Calculated properties

Compound & Space group & System & Functional & Remark & Result \\
\hline
A-La2O3 & - & C on the O site, net spin moment: 1 μB for charge -1, 0 μB for charge -2 & r²SCAN & this method missed its lab check & transition level above valence band (-1/-2) 2.95 eV; transition level below conduction band (-1/-2) 1.28 eV \\
single hydrogen solute atom on a substitutional site 4.5 Å below the (111) surface of palladium & - & H off-centre in the vacancy, vacancy formation energy included & rev-vdW-DF2 & - & height of H above the clean surface's top atoms -3.15 Å; displacement of H from the lattice site 1.36 Å; distance from H to the nearest Pd 1.79 Å; Bader charge of H 0.00 e; largest displacement of a host atom 0.08 Å \\
W substituting for Ni at the (011) twin boundary in MnP-type NiSi & - & 1.51 solute atoms per nm² & GGA-PBEsol & not checked against measurements & segregation energy from the same sort of site in bulk NiSi (negative if bound) (most stable site) -0.15 eV \\
CH3/IrSi(011) (b < a < c setting, Si-terminated) with 12.7 Si/nm² preadsorbed & - & 1.57 nm² surface supercell & optB88-vdW//rev-vdW-DF2 & the same calculation in rev-vdW-DF2 missed its lab check on clean surfaces & adsorption energy (negative if bound) -2.79 eV; change in adsorption energy from the clean surface (positive if weaker) -0.14 eV \\
hydroxylated α-Al2O3(0001), with 15.3 bridging OH per nm² & - & band of the O-H stretch of hydrogen-bonded OH bonded to two Al (the lower in wavenumber of 2 such; 3 modes per cell) at the reacting site before the step O-SiMe3* + ZnEt2 → O-ZnEt* + SiMe3Et (earlier: SiMe3(NMe2) binds at O-H and loses NMe2 as HNMe2), 1.4 nm² cell & GGA-PBEsol & not checked against measurements & infrared intensity (per cell, field normal to the surface) 5.1 km/mol \\
surface-fluorinated (-111)-oriented monoclinic HfO2 (fluorine areal density 18.3 nm⁻²) & - & surface Hf atom (bonded to 7 O and F; 5.5 Å below the adsorbate-free surface's top heavy atom) beside intact adsorbed NMe3, adsorption density 0.76 nm⁻² & PBEsol ΔSCF on r2SCAN+rVV10 geometries & its lab check passed, but had no case like this; the surface is metastable, as it has a lower form; its calibration, in a metal, may not carry over; a bond of the surface opens; less sure for a transition metal in a compound & core-level Hf 4f7/2 binding energy (from the vacuum level of the adsorbate-free surface, calibrated to one measured line) 23.39 eV \\
the reaction Al(acac)* → Al* + acac* on Rh(100) & - & acac: acetylacetonate & optB88-vdW//rev-vdW-DF2 & the same calculation in rev-vdW-DF2 missed its lab check; DFT didn't follow the whole path & activation barrier from the adsorbed reactant 0.99 eV \\
reaction (EtCp)* → cyclo[C(CHCH3)CHCHCHCH]* + H* on Si-terminated NiSi2(111) precovered with 15.6 Si per nm² & - & 1.15 nm² surface supercell & rev-vdW-DF2 & the surface itself rearranges; the layer rearranges into a lower form than its reference & C-H distance in the transition state (breaking bond) 1.90 Å; magnitude of the transition state's imaginary frequency (rigid slab) 479 cm-1; net Bader charge on the adsorbate in the transition state -1.02 e; zero-point correction to the forward barrier -0.19 eV \\
SiO2(101) (α-cristobalite, 4.9 single silanols/nm²) & - & reaction O-Ti(OEt)3* + H2O → O-Ti(OH)(OEt)2* + EtOH (co-reactant's ligand exchange; following O-H* + Ti(OEt)4 → O-Ti(OEt)3* + EtOH; the grafted Ti is bonded to one O of the surface), 1.63 nm² surface cell & r2SCAN+rVV10 & - & lower bound on the transition state's imaginary frequency 317 cm-1 \\
Si on Hf's site near the interface of amorphous HfO2 on amorphous SiO2 & - & 0.3 Å into the amorphous HfO2 from interface 2, at a site bonded to 7 O & HISS & one site in one model; a metastable level in HSE06; involves a charge at which the stack's own anions bond to each other; not converged with the cell's size; the same calculation in HSE06 missed its lab check & transition level above valence band of amorphous HfO2 (+2/+1) 2.05 eV \\
a-GaZnO (Ga:Zn = 5:1) & - & O atom (bonded to 2 Ga and 2 Zn; to 2 Ga and 1 Zn without the defect; 2.83 Å from the defect) at an O vacancy holding one H (charge -1; as H on metal; the missing O was bonded to 3 Ga; nearest metals Ga at 1.8 Å, Ga at 1.8 Å, Ga at 2.5 Å, Ga at 3.4 Å and Ga at 3.7 Å) & r²SCAN & not checked against measurements; a learned potential made the glass; metals trap two of the electrons; without the cell's charged background, about 0.2 eV higher per unit of positive charge; with the core hole its sign may differ & initial-state O 1s binding-energy shift (relative to its element's mean in the defect-free film) -0.02 eV; initial-state O 1s binding-energy shift (relative to the same atom without the defect) 0.22 eV \\
amorphous indium gallium zinc oxide with an atomic ratio of In:Ga:Zn = 2:1:3 & - & Ga atom (bonded to 4 O; 3.98 Å from the defect) at interstitial H (charge +1; as a hydroxyl; nearest metals Zn at 2.5 Å, Zn at 2.5 Å, Zn at 2.6 Å, In at 2.7 Å and In at 3.2 Å) & r²SCAN & not checked against measurements; a learned potential made the glass; includes a lasting rearrangement of the glass; without the cell's charged background, about 0.2 eV higher per unit of positive charge; with the core hole its sign may differ & initial-state Ga 1s binding-energy shift (relative to its element's mean in the defect-free film) 0.32 eV; initial-state Ga 1s binding-energy shift (relative to the same atom without the defect) 0.03 eV \\
4H-SiC & - & vanadium on the Si site neighboring a C monovacancy, 4H polytype, charge -2, spin 1/2, on the hexagonal site of C and the quasi-cubic site of Si, about Cs symmetry, nucleus: Si with 4 C at 1.85 to 1.90 Å, 2.99 Å from the atom with the most spin, mean of 2 alike & HSE & - & net spin on the atom (in its Voronoi cell) 0.004 electrons; net s spin on the atom (in its PAW sphere) 0.002 electrons; net p spin on the atom (in its PAW sphere) 0.001 electrons; net d spin on the atom (in its PAW sphere) 0.001 electrons \\
oxygen vacancy near the HfO2/Si(001) interface & - & 6.5 Å into the amorphous HfO2 from interface 1, the upper (001) face of Si against HfO2, total charge 0, reaction: the O vacancy + H2 → 2 H on its cations & HISS & one path at one site in one model; the H2 is bound to the site; not checked against measurements & energy of the final state relative to the neutral site alone and H2 in the gas -1.43 eV \\
Si-O bond breaking by aqueous NH4⁺ HF2⁻ etchant in the Si(CH3)(OH)2-OSi(OH)3 cluster model of low-k carbon-doped oxide & - & explicit solvation by 3 extra waters, 1 molar etchant in preassociated form, associative channel & ωB97M-V/SMD//B3LYP-D4 & this method missed its lab check & Gibbs energy of the third intermediate relative to the separated reactants (adduct, 25 °C) 47.8 kJ/mol; Gibbs energy of the product complex relative to the separated reactants (25 °C) 9.7 kJ/mol \\
Al3Ir & P63/mmc & free-standing 1.49 nm thick (11-20) film, 7 atomic layers & r²SCAN & - & relaxed interlayer spacing (layers 1 and 2 from the top) 2.157 Å; relaxed interlayer spacing (layers 2 and 3 from the top) 2.156 Å; relaxed interlayer spacing (layers 3 and 4 from the top) 2.146 Å \\